Simulation summary

Within r²SCAN, Sr2Pt2Al [#43] is found to have a single-crystal elastic constant C11 of 104 GPa, a single-crystal elastic constant C12 of 55.6 GPa, a single-crystal elastic constant C13 of 44.2 GPa, a single-crystal elastic constant C22 of 121 GPa, a single-crystal elastic constant C23 of 46.9 GPa and a single-crystal elastic constant C33 of 99.7 GPa.
Within r²SCAN, Mg14GaBi [Amm2] is found to have a single-crystal elastic constant C11 of 73.8 GPa, a single-crystal elastic constant C12 of 25.2 GPa, a single-crystal elastic constant C13 of 25.3 GPa, a single-crystal elastic constant C22 of 69.1 GPa, a single-crystal elastic constant C23 of 29.6 GPa and a single-crystal elastic constant C33 of 68.1 GPa.
Within r²SCAN, Mn3RhP2 [#26] is found to have a single-crystal elastic constant C44 of 54.3 GPa, a single-crystal elastic constant C55 of 64.4 GPa and a single-crystal elastic constant C66 of 55.4 GPa.
Within r²SCAN, Hf2AgAu [#99] is found to have a single-crystal elastic constant C11 of 190 GPa, a single-crystal elastic constant C12 of 117 GPa, a single-crystal elastic constant C13 of 115 GPa, a single-crystal elastic constant C33 of 190 GPa, a single-crystal elastic constant C44 of 81.4 GPa and a single-crystal elastic constant C66 of 97.7 GPa.
Within r²SCAN+U, Zn2FeAl3O8 [R-3m] is found to have a single-crystal elastic constant C11 of 354 GPa, a single-crystal elastic constant C12 of 127 GPa, a single-crystal elastic constant C13 of 118 GPa, a single-crystal elastic constant C33 of 398 GPa, a single-crystal elastic constant C44 of 86.6 GPa and a single-crystal elastic constant C14 of 32.1 GPa.
CrMn2Ru5 [#8] was studied in r²SCAN, where its single-crystal elastic constant C46 equals -0.5 GPa.
Within r²SCAN+rVV10, MgHgSn2P4 [#82] is found to have a single-crystal elastic constant C16 of -1.0 GPa.
Within r²SCAN+rVV10, C12H12Br3N2Sb [#2] is found to have a single-crystal elastic constant C45 of 0.1 GPa, a single-crystal elastic constant C46 of 0.9 GPa and a single-crystal elastic constant C56 of -0.3 GPa.
face-centered cubic lead was studied in r²SCAN, where its single-crystal elastic constant C11 equals 51.5 GPa, its single-crystal elastic constant C12 equals 40.8 GPa and its single-crystal elastic constant C44 equals 17.2 GPa. Experiment gives it a C11 of 49.66 GPa (fcc, single crystal, 296 K, adiabatic), a C12 of 42.31 GPa (fcc, single crystal, 296 K, adiabatic) and a C44 of 14.4 GPa (fcc, single crystal, 298 K).
Within r²SCAN, VWMo [#12] is found to have a single-crystal elastic constant C44 of 145 GPa, a single-crystal elastic constant C55 of 83.4 GPa, a single-crystal elastic constant C66 of 85.4 GPa, a single-crystal elastic constant C15 of -6.8 GPa, a single-crystal elastic constant C25 of 4.6 GPa and a single-crystal elastic constant C35 of -11.0 GPa.
Within r²SCAN+rVV10, C6H12CoN8O8 [#2] is found to have a single-crystal elastic constant C24 of 5.5 GPa, a single-crystal elastic constant C25 of 7.6 GPa, a single-crystal elastic constant C26 of -11.0 GPa, a single-crystal elastic constant C34 of 11.6 GPa, a single-crystal elastic constant C35 of 11.6 GPa and a single-crystal elastic constant C36 of 5.4 GPa.
BiTeSe [C2/m] was studied in r²SCAN+rVV10, where its single-crystal elastic constant C46 equals 4.3 GPa.
Within r²SCAN, Cr3NiRh12 [P4/mmm] is found to have a single-crystal elastic constant C11 of 374 GPa, a single-crystal elastic constant C12 of 174 GPa, a single-crystal elastic constant C13 of 174 GPa, a single-crystal elastic constant C33 of 374 GPa, a single-crystal elastic constant C44 of 182 GPa and a single-crystal elastic constant C66 of 183 GPa.
La3Bi2Te [#164] was studied in r²SCAN+rVV10, where its single-crystal elastic constant C11 equals 95.1 GPa, its single-crystal elastic constant C12 equals 28.6 GPa, its single-crystal elastic constant C13 equals 43.3 GPa, its single-crystal elastic constant C33 equals 78.4 GPa, its single-crystal elastic constant C44 equals 47.9 GPa and its single-crystal elastic constant C14 equals 21.1 GPa.
AuSn [#225] was studied in r²SCAN, where its single-crystal elastic constant C11 equals 155 GPa, its single-crystal elastic constant C12 equals 46.2 GPa and its single-crystal elastic constant C44 equals 0.7 GPa.
Within r²SCAN, Sc2CuZn [#63] is found to have a single-crystal elastic constant C11 of 118 GPa, a single-crystal elastic constant C12 of 71.4 GPa, a single-crystal elastic constant C13 of 54.4 GPa, a single-crystal elastic constant C22 of 136 GPa, a single-crystal elastic constant C23 of 66.4 GPa and a single-crystal elastic constant C33 of 145 GPa.
CaY2Se2S2 [P2/m] was studied in r²SCAN+rVV10, where its single-crystal elastic constant C11 equals 109 GPa, its single-crystal elastic constant C12 equals 27.9 GPa, its single-crystal elastic constant C13 equals 30.7 GPa, its single-crystal elastic constant C22 equals 108 GPa, its single-crystal elastic constant C23 equals 26.4 GPa and its single-crystal elastic constant C33 equals 74.1 GPa.
Within r²SCAN, TiMoAl2 [#123] (remark: elastically unstable) is found to have a single-crystal elastic constant C11 of 143 GPa, a single-crystal elastic constant C12 of 215 GPa, a single-crystal elastic constant C13 of 106 GPa, a single-crystal elastic constant C33 of 250 GPa, a single-crystal elastic constant C44 of 118 GPa and a single-crystal elastic constant C66 of 148 GPa.
Sc6P5Se [#12] was studied in r²SCAN, where its single-crystal elastic constant C44 equals 83.0 GPa, its single-crystal elastic constant C55 equals 82.8 GPa, its single-crystal elastic constant C66 equals 71.1 GPa, its single-crystal elastic constant C15 equals -16.4 GPa, its single-crystal elastic constant C25 equals 17.0 GPa and its single-crystal elastic constant C35 equals 0.0 GPa.
CaMgSi (calcium magnesium silicide) [#62] was studied in r²SCAN, where its single-crystal elastic constant C44 equals 53.3 GPa, its single-crystal elastic constant C55 equals 41.7 GPa and its single-crystal elastic constant C66 equals 45.4 GPa.
FeCoCuGe2 [Pmma] was studied in r²SCAN, where its single-crystal elastic constant C44 equals 63.7 GPa, its single-crystal elastic constant C55 equals 54.1 GPa and its single-crystal elastic constant C66 equals 72.2 GPa.
Within r²SCAN+rVV10, RbSH [P21/m] is found to have a single-crystal elastic constant C46 of 1.0 GPa.
SrY2Si2S8 [#9] was studied in r²SCAN, where its single-crystal elastic constant C11 equals 69.3 GPa, its single-crystal elastic constant C12 equals 25.2 GPa, its single-crystal elastic constant C13 equals 34.4 GPa, its single-crystal elastic constant C22 equals 64.6 GPa, its single-crystal elastic constant C23 equals 34.1 GPa and its single-crystal elastic constant C33 equals 94.9 GPa.
Ti2Ta2NbB6 [#65] was studied in r²SCAN, where its single-crystal elastic constant C44 equals 240 GPa, its single-crystal elastic constant C55 equals 273 GPa and its single-crystal elastic constant C66 equals 226 GPa.